First-principles data

With r²SCAN+rVV10, we obtain for Au(111)/Si-terminated V<sub>3</sub>Si(111) an interfacial work of separation of 3.01 J m⁻², an adhesion work (no more than twice the surface energy of the metal) of 2.45 J m⁻², a wetting angle θ of 0 ° and an interfacial distance of 1.71 Å.